First-principles data

r2SCAN run on MgAl7 (Fm-3m, No. 225), (110) surface plane, outermost layer MgAl3, subsurface 4 Al finished: work function φ = 3.92 eV
r2SCAN run on half-Heusler YbPtSb, (110) surface plane, outermost layer YbPtSb, subsurface YbPtSb finished: work function φ = 3.66 eV